According to r2SCAN+rVV10, ZnCl2 adsorbed on α-cristobalite SiO2(101) with 4.9 single silanols per nm² (coverage 0.61 per nm², intact) has a surface preparation energy (distortion to the adsorption geometry) of 0.51 eV, an adsorbate distortion energy of 0.51 eV, a ΔE_int of the deformed adsorbate and slab of -2.41 eV, a dispersion component of the adsorption energy from the nonlocal correlation functional of -0.23 eV, a ΔZPE of adsorption of 0.02 eV and a highest harmonic wavenumber of the adsorbate of 400 1/cm.
According to r2SCAN+rVV10, acetone adsorbed on Si(100)-(2×1), with one OH and one H on each dimer, and every OH on the same side of the row (associative (non-dissociative) adsorption at 0.85 nm⁻²) (remark: at best metastable, as a reacted form is lower in r2SCAN+rVV10) has a surface preparation energy (distortion to the adsorption geometry) of 0.24 eV, an adsorbate distortion energy of 0.02 eV, a ΔE_int of the deformed adsorbate and slab of -0.98 eV and a dispersion component of the adsorption energy from the nonlocal correlation functional of -0.19 eV.
According to r2SCAN+rVV10, H2S adsorbed on fluorinated α-Al2O3(0001), with 5.1 terminal F and 5.1 bridging F per nm² (coverage 0.73 per nm², intact) has a surface preparation energy (distortion to the adsorption geometry) of 0.72 eV, an adsorbate distortion energy of 0.00 eV, a ΔE_int of the deformed adsorbate and slab of -1.41 eV, a dispersion component of the adsorption energy from the nonlocal correlation functional of -0.18 eV, a ΔZPE of adsorption of 0.10 eV and a highest harmonic wavenumber of the adsorbate of 2686 1/cm.
According to r2SCAN+rVV10, HF on θ-TaN(0001) with a full NH layer in place of the next N layer (associative (non-dissociative) adsorption at 1.12 nm⁻²) (remark: an idealized termination) has a surface preparation energy (distortion to the adsorption geometry) of 0.06 eV, an adsorbate distortion energy of 0.03 eV, a ΔE_int of the deformed adsorbate and slab of -0.57 eV, a dispersion component of the adsorption energy from the nonlocal correlation functional of -0.09 eV, a ΔZPE of adsorption of 0.06 eV and a highest harmonic wavenumber of the adsorbate of 3553 1/cm.
At the r2SCAN+rVV10 level, SiH4 on amorphous Si3N4 bearing F and NH at 4.3 and 4.3 per nm², respectively (associative (non-dissociative) adsorption at 0.86 nm⁻²) (remark: one small patch, and a learned potential made the glass; the surface is metastable, as it has a lower form) shows a surface preparation energy (distortion to the adsorption geometry) of 0.00 eV, an adsorbate distortion energy of 0.00 eV, a ΔE_int of the deformed adsorbate and slab of -0.28 eV, a dispersion component of the adsorption energy from the nonlocal correlation functional of -0.17 eV, a ΔZPE of adsorption of 0.03 eV and a highest harmonic wavenumber of the adsorbate of 2257 1/cm.
At the r2SCAN+rVV10 level, TDMAHf on a bare tantalum (110) surface (associative (non-dissociative) adsorption at 0.81 nm⁻²) shows a surface preparation energy (distortion to the adsorption geometry) of 0.75 eV, an adsorbate distortion energy of 1.64 eV, a ΔE_int of the deformed adsorbate and slab of -5.89 eV and a dispersion component of the adsorption energy from the nonlocal correlation functional of -1.25 eV.
According to r2SCAN+rVV10, SiCl4 adsorbed on diamond(100)-(2×1), with one H on each dimer atom (coverage 0.99 per nm², intact) has a surface preparation energy (distortion to the adsorption geometry) of 0.00 eV, an adsorbate distortion energy of 0.00 eV, a ΔE_int of the deformed adsorbate and slab of -0.35 eV, a dispersion component of the adsorption energy from the nonlocal correlation functional of -0.29 eV, a ΔZPE of adsorption of 0.01 eV and a highest harmonic wavenumber of the adsorbate of 616 1/cm.
According to r2SCAN+rVV10, OH adsorbed on hydroxylated monoclinic ZrO2(-111), with 4.5 bridging OH per nm² (associative (non-dissociative) adsorption at 0.75 nm⁻²) has a surface preparation energy (distortion to the adsorption geometry) of 0.79 eV, an adsorbate distortion energy of 0.00 eV, a ΔE_int of the deformed adsorbate and slab of -2.43 eV, a dispersion component of the adsorption energy from the nonlocal correlation functional of -0.15 eV, a ΔZPE of adsorption of 0.15 eV and a highest harmonic wavenumber of the adsorbate of 3681 1/cm.
According to r2SCAN+rVV10, Ni(CO)4 adsorbed on bare Cu(111) (coverage 1.14 per nm², intact) has a surface preparation energy (distortion to the adsorption geometry) of 0.13 eV, an adsorbate distortion energy of 1.62 eV, a ΔE_int of the deformed adsorbate and slab of -2.94 eV and a dispersion component of the adsorption energy from the nonlocal correlation functional of -0.63 eV.
At the r2SCAN+rVV10 level, HNMe2 adsorbed on amorphous HfO2 with 6.7 OH per nm² (associative (non-dissociative) adsorption at 0.84 nm⁻²) (remark: one small patch, and a learned potential made the glass) shows a surface preparation energy (distortion to the adsorption geometry) of 0.25 eV, an adsorbate distortion energy of 0.02 eV, a ΔE_int of the deformed adsorbate and slab of -1.63 eV and a dispersion component of the adsorption energy from the nonlocal correlation functional of -0.38 eV.
At the r2SCAN+rVV10 level, HfCl4 adsorbed on Ge(110)-(1×1)-H with monolayer H termination of the top Ge atoms (associative (non-dissociative) adsorption at 0.74 nm⁻²) shows a surface preparation energy (distortion to the adsorption geometry) of 0.01 eV, an adsorbate distortion energy of 0.04 eV, a ΔE_int of the deformed adsorbate and slab of -0.44 eV, a dispersion component of the adsorption energy from the nonlocal correlation functional of -0.29 eV, a ΔZPE of adsorption of 0.01 eV and a highest harmonic wavenumber of the adsorbate of 394 1/cm.
At the r2SCAN+rVV10 level, atomic H adsorbed on TiN(111), with a full layer of O in the places of the next N (coverage of 1.08 nm⁻²) (remark: an idealized termination) shows a surface preparation energy (distortion to the adsorption geometry) of 0.68 eV, a ΔE_int of the deformed adsorbate and slab of -3.05 eV, a dispersion component of the adsorption energy from the nonlocal correlation functional of -0.03 eV, a ΔZPE of adsorption of 0.30 eV and a highest harmonic wavenumber of the adsorbate of 3670 1/cm.
According to r2SCAN+rVV10, BCl3 adsorbed on a free monolayer of MoS2 (coverage 0.72 per nm², intact) has a surface preparation energy (distortion to the adsorption geometry) of 0.00 eV, an adsorbate distortion energy of 0.00 eV, a ΔE_int of the deformed adsorbate and slab of -0.36 eV, a dispersion component of the adsorption energy from the nonlocal correlation functional of -0.27 eV, a ΔZPE of adsorption of 0.01 eV and a highest harmonic wavenumber of the adsorbate of 941 1/cm.
According to r2SCAN+rVV10, ZrCl4 adsorbed on bare W(110) (coverage 0.88 per nm², intact) (remark: partly dissociated, with a bond stretched by over 18%) has a surface preparation energy (distortion to the adsorption geometry) of 0.33 eV, an adsorbate distortion energy of 3.84 eV, a ΔE_int of the deformed adsorbate and slab of -7.61 eV, a dispersion component of the adsorption energy from the nonlocal correlation functional of -0.86 eV, a ΔZPE of adsorption of 0.02 eV and a highest harmonic wavenumber of the adsorbate of 299 1/cm.
At the r2SCAN+rVV10 level, Sn(NMe2)4 adsorbed on bare Ru(0001) (associative (non-dissociative) adsorption at 0.99 nm⁻²) (remark: partly dissociated, with a bond stretched by over 18%; at best metastable, as a reacted form is lower in r2SCAN+rVV10) shows a surface preparation energy (distortion to the adsorption geometry) of 0.12 eV, an adsorbate distortion energy of 2.87 eV, a ΔE_int of the deformed adsorbate and slab of -7.32 eV and a dispersion component of the adsorption energy from the nonlocal correlation functional of -1.45 eV.
At the r2SCAN+rVV10 level, HfCp2Cl2 adsorbed on hydroxylated anatase TiO2(001), with 4.7 terminal OH per nm² (associative (non-dissociative) adsorption at 0.78 nm⁻²) (remark: the real surface's reconstruction is left out) shows a surface preparation energy (distortion to the adsorption geometry) of 0.21 eV, an adsorbate distortion energy of 0.06 eV, a ΔE_int of the deformed adsorbate and slab of -1.21 eV and a dispersion component of the adsorption energy from the nonlocal correlation functional of -0.50 eV.
According to r2SCAN+rVV10, AlCl3 adsorbed on the clean ZrN(100) surface (associative (non-dissociative) adsorption at 0.73 nm⁻²) has a surface preparation energy (distortion to the adsorption geometry) of 0.37 eV, an adsorbate distortion energy of 1.10 eV, a ΔE_int of the deformed adsorbate and slab of -5.12 eV, a dispersion component of the adsorption energy from the nonlocal correlation functional of -0.45 eV, a ΔZPE of adsorption of 0.03 eV and a highest harmonic wavenumber of the adsorbate of 692 1/cm.
According to r2SCAN+rVV10, trifluoroacetylacetone (enol) adsorbed on bare Rh(111) (associative (non-dissociative) adsorption at 1.01 nm⁻²) has a surface preparation energy (distortion to the adsorption geometry) of 0.30 eV, an adsorbate distortion energy of 1.99 eV, a ΔE_int of the deformed adsorbate and slab of -4.53 eV and a dispersion component of the adsorption energy from the nonlocal correlation functional of -0.82 eV.
At the r2SCAN+rVV10 level, NH2 on clean Pt(111) (associative (non-dissociative) adsorption at 0.94 nm⁻²) (remark: the program warned about an electronic state) shows a surface preparation energy (distortion to the adsorption geometry) of 0.27 eV, an adsorbate distortion energy of 0.04 eV, a ΔE_int of the deformed adsorbate and slab of -3.00 eV, a dispersion component of the adsorption energy from the nonlocal correlation functional of -0.18 eV, a ΔZPE of adsorption of 0.22 eV and a highest harmonic wavenumber of the adsorbate of 3540 1/cm.
At the r2SCAN+rVV10 level, OH adsorbed on GaN(0001), with NH2 on three in four of the top Ga atoms and NH3 on the rest (coverage 0.95 per nm², intact) (remark: the slab has an unscreened polarization field; at best metastable, as a reacted form is lower in r2SCAN+rVV10) shows a surface preparation energy (distortion to the adsorption geometry) of 0.22 eV, an adsorbate distortion energy of 0.00 eV, a ΔE_int of the deformed adsorbate and slab of -0.84 eV, a dispersion component of the adsorption energy from the nonlocal correlation functional of -0.08 eV, a ΔZPE of adsorption of 0.09 eV and a highest harmonic wavenumber of the adsorbate of 3772 1/cm.
At the r2SCAN+rVV10 level, SiMe4 adsorbed on Si0.5Ge0.5(100)-(2×1), with one Cl on each dimer atom (coverage 0.82 per nm², intact) (remark: one random arrangement of the alloy) shows a surface preparation energy (distortion to the adsorption geometry) of 0.00 eV, an adsorbate distortion energy of 0.00 eV, a ΔE_int of the deformed adsorbate and slab of -0.29 eV and a dispersion component of the adsorption energy from the nonlocal correlation functional of -0.21 eV.